{"compound": "elementary step CH3CH2I* → C2H5* + I* on CO-covered Ru(0001) with 9.8 preadsorbed CO per nm²", "system": "1.02 nm² cell", "method": "optB88-vdW//rev-vdW-DF2", "remark": "not checked against measurements", "reaction energy (each species adsorbed separately) [eV]": -0.60}